Calculated properties

Ni(CO)<sub>4</sub>* → Ni(CO)<sub>3</sub>* + CO* step on a mixed Al/Ni-terminated NiAl(110) slab carrying 10.7 co-adsorbed H per nm², 0.94 nm² cell by harmonic transition-state theory on r²SCAN+rVV10//rev-vdW-DF2 (remark: the same calculation in rev-vdW-DF2 missed its lab check on clean surfaces' barriers; the layer rearranges into a higher form than its reference, and a lower one may exist; the saddle has no imaginary mode on a rigid slab; may be too fast, as any rise to the separated fragments isn't counted) => log10 k<sub>fwd</sub> (s⁻¹) at 200 °C 5.5, log10 k<sub>fwd</sub> (s⁻¹) at 300 °C 6.7, log10 k<sub>fwd</sub> (s⁻¹) at 400 °C 7.5
AlTa<sub>2</sub>C in P6<sub>3</sub>/mmc, Mg diffusion by exchange with a vacancy, on Al's site, paired with a vacancy of Al by optB86b-vdW on r²SCAN geometries (remark: the same calculation in r2SCAN missed its lab check) => activation energy of diffusion at a fixed vacancy concentration 0.87 eV
ferroelectric Pca2_1 Hf<sub>0.5</sub>Zr<sub>0.5</sub>O<sub>2</sub>(001) film sandwiched between O-terminated RuO<sub>2</sub>(100) electrodes under short-circuit conditions, 8 cation planes thick, ordered alloy, rutile RuO2 strained to fit the film, abrupt single-domain model, polarization counted from cubic fluorite, with 1/2 O removed and 1/2 N added for each outermost cation at its top interface, polarized away from the top interface, planes counted from the interface that the polarization points away from by r²SCAN+rVV10 (remark: not checked against measurements; an electrode reconstructed) => layer-projected DOS at the Fermi energy, cation layer 7 0.0023 per eV per cation, layer-projected DOS at the Fermi energy, cation layer 8 0.046 per eV per cation
α-cristobalite SiO2(101) with 4.9 single silanols per nm², band of the Si-O stretch of OH bonded to Si (mixed with the motion of the slab's own bonds; 2 modes per cell) at the reacting site after the step O-H* + Si(nPr)Cl3 → O-Si(nPr)Cl2* + HCl, 1.6 nm² cell by r²SCAN+rVV10 (remark: the product may have lower forms) => ⟨d⟩ of the stretching bonds 1.618 Å, axial component of the bond's Cartesian interatomic force constant 28.2 eV/Å², participation of the named motion in the band 80 %
Nb_Cu substitutional defect in amorphous Cu<sub>50</sub>Zr<sub>50</sub>, mean over sites by r2SCAN meta-GGA (remark: a learned potential made the glass) => Nb Bader charge -0.97 e, V<sub>Bader</sub>(Nb) 22.9 Å^3, magnetic moment per Nb atom 0 Bohr magnetons, d<sub>min</sub>(Nb–X), X = any neighbouring atom 2.60 Å
amorphous Ga-Zn-O with Ga:Zn = 1:5, Ga atom (bonded to 4 O at 1.83 to 1.87 Å), defect-free, quenched sample 4 by r²SCAN with semicore states (remark: such values missed their lab check; a learned potential made the glass) => ⁷¹Ga quadrupolar coupling constant C_Q -16.1 MHz
Zn4SeS3 in P-43m, Ge on S's site, an ordered alloy by G0W0@r²SCAN + r²SCAN relaxation energies (remark: an unsure finite-size correction; the host's gap may be too narrow; not converged with the cell's size; not checked against measurements) => (+/4+) CTL above the VBM 0.57 eV
gaseous LaCl, name: lanthanum monochloride by binary-encounter-Bethe (BEB) theory on G0W0 levels//ωB97X-D3(BJ) (remark: not checked against measurements; a ground state's spin is unsure; spin-contaminated) => total electron-impact ionization cross section at the peak 11.8 Å², energy of the electron-impact ionisation cross-section maximum 50 eV
underdense amorphous InGaZnO<sub>4</sub> of density 4.75 g/cm³, O atom (bonded to 1 In and 2 Ga; 2.58 Å from the defect) at an O vacancy holding two H (charge 0; as two H on metals; the missing O was bonded to 2 In, 1 Ga and 1 Zn; nearest metals In at 2.0 Å, Ga at 2.3 Å, Zn at 2.6 Å, In at 2.6 Å and Zn at 3.5 Å) by LAK on r²SCAN geometries (remark: such values missed their lab check; a learned potential made the glass; includes a lasting rearrangement of the glass) => nuclear quadrupole coupling constant C_Q of ¹⁷O -5.28 MHz
amorphous ZrO2 on amorphous Al2O3, Al atom (bonded to 5 O at 1.83 to 2.03 Å; 1.8 Å from the defect's centre; 1.7 Å into the amorphous Al2O3 from the interface) at an O vacancy (charge +2; 0.1 Å into the amorphous Al2O3 from the interface) in a stack by r²SCAN ΔSCF on HSE06 geometries (remark: atoms' shifts narrowly missed their lab check; one small model of the interface; includes a wider rearrangement of the stack; atoms move off their sites; the defect has rebonded away from its first site; the frozen core made Al's shifts 12% off in test molecules) => XPS binding-energy shift of Al 2p from the same atom's defect-free value 0.66 eV
interstitial H in a non-crystalline In-Ga-Zn mixed oxide (In:Ga:Zn = 2:3:1 by moles of metal), 174-atom sample no. 1 by r²SCAN + transition-state theory (remark: a learned potential made the glass; not checked against measurements) => hydrogen/deuterium diffusion coefficient ratio, D<sub>H</sub>/D<sub>D</sub>, at 100 °C 1.7
N_O near the a-Al<sub>2</sub>O<sub>3</sub>/a-InGa<sub>3</sub>Zn<sub>2</sub>O<sub>8</sub> interface, 1.2 Å into the amorphous Al2O3 from interface 1, at a site bonded to 2 Al + 1 Ga, Fermi level at the VBM of amorphous InGa3Zn2O8, against N2 molecules and O2 molecules by HSE06 hybrid DFT (remark: one site in one model; not converged with the cell's size; not checked against measurements) => formation energy of the +2 charge state 1.59 eV, formation energy of the +1 charge state 3.03 eV
reactant complex of the gas-phase oxidative addition Rh(Me-amd)(CO)2 + SiH2Cl2 → Rh(Me-amd)(SiH2Cl)Cl(CO)2, singlet; Me-amd: N,N'-dimethylacetamidinate by r²SCAN-D4//ωB97X-D3(BJ) (remark: not checked against measurements) => enthalpy minus the summed enthalpies of the isolated reactants, all at 298 K -22.9 kJ/mol
amorphous Ga-Zn-O with Ga:Zn = 1:2, O atom (bonded to 1 Ga and 2 Zn; 2.92 Å from the defect) at an O vacancy (charge +2; the missing O was bonded to 1 Ga and 2 Zn; nearest metals Zn at 1.7 Å, Ga at 2.6 Å, Zn at 3.1 Å, Zn at 3.2 Å and Ga at 3.3 Å) by r2SCAN meta-GGA (remark: such values missed their lab check; a learned potential made the glass) => nuclear quadrupole coupling constant C_Q of ¹⁷O 3.31 MHz, η<sub>Q</sub> 0.83
ZrSi2 in Cmcm, interstitial C, another low site, C next to 3 Si and 2 Zr, 1.83 Å from the nearest ideal Si site by r2SCAN meta-GGA => net Bader charge of carbon -2.47 e, Bader atomic volume of carbon 13.0 Å^3
an O vacancy near the interface of amorphous SiO2 on β-Ga2O3(-201), 1.7 Å into the β-Ga2O3 from interface 2, at a site bonded to 3 Ga by HSE06 hybrid DFT (remark: one site in one model) => total spin magnetic moment (q = +1) 1 Bohr magnetons, nearest Ga–Ga spacing across the vacancy for q = +1 3.44 Å, largest Hirshfeld atomic magnetic moment, on Ga, in charge state +1 0.67 Bohr magnetons